Computed values

According to SCAN, Ru has an average DOS within approximately ±0.2 eV of the Fermi level of 0.733 states/eV per atom and an average v$_{F}$ of 7.286 10⁵ m/s.
According to PBEsol, rhombohedral CsTaF$_{6}$ (space group R$\bar{3}$m) (at the lattice parameters of RbTaF$_{6}$) has a median optical excitation energy of 12.52 eV.
According to GLLB-SC, cubic Cd$_{6}$TiO$_{8}$ (space group Fm$\bar{3}$m) (at a pressure of 4 GPa) has a calculated E$_{gap}$ of 1.5 eV.
At the r2SCAN level, monoclinic MgWO$_{4}$ shows a CBM effective mass of 2.33 m₀.
According to r2SCAN, Pd3Cu2In2 (space group R-3m) has a lattice constant a of 4.474 Å, a c-axis length of 19.14 Å, a density ρ of 10.15 g/cm^3, an average nearest-neighbor distance of 2.601 Å, a distance from indium to the closest atom in its first coordination shell of 2.627 Å and a maximum first-shell bond length around indium of 3.329 Å.
At the SevenNet-l3i5 (machine-learned potential) level, tetragonal VPt$_{3}$Zn$_{2}$ (space group P4/mmm) (-0.8% equibiaxial strain in (001)) shows an E$_{strain}$ of 1.305 meV/atom and a mean biaxial stress (tension positive) of -1.818 GPa.
At the SCAN+rVV10 level, orthorhombic Co$_{2}$Pt$_{2}$NiAl$_{5}$ (space group Amm2) (+2.4% strain applied along the [010] axis) shows a net magnetization of 0.2 Bohr magnetons per atom.
At the mBEEF level, Si2Ge3C (space group P3m1) shows an average DOS within approximately ±0.2 eV of the Fermi level of 0.069 states/eV per atom.